compound  symmetry  functional  calculated VBM–CBM gap [eV]
Hf3KP4  R-3m  r²SCAN  0.00